## tetragonal Ir4PdGa5 (P4/mmm)
r²SCAN results
enthalpy of formation: -0.46 eV atom⁻¹